substitutional C on the Si sublattice with added H, close to the interface of SiO₂ on 4H-SiC(112̄0), 6.8 Å into the 4H-SiC from interface 1
functional: DFT-r2SCAN
remark: one site in one model; shallow levels aren't counted
stable charge with the Fermi level at the VBM of 4H-SiC: 1 e
stable charge with the Fermi level at the CBM of 4H-SiC: -1 e